Simulation summary

| compound | case | method | remark | lowest principal value of the force dipole tensor at defect charge q = 0 (positive when it dilates the crystal) [eV] | P$_{2}$ (q = 0), elastic dipole tensor eigenvalue with P$_{1}$ ≤ P$_{2}$ ≤ P$_{3}$ (positive for expansion) [eV] | elastic dipole tensor, max. principal value (q = 0, > 0 for expansion) [eV] |
|---|---|---|---|---|---|---|
| α-Al$_{2}$O$_{3}$ | Ca substitutional on Al complexed with a Ge substitutional on Al, in its lowest form at each charge | DFT-HSE06 | not checked against measurements | 15.3 | 24.0 | 24.0 |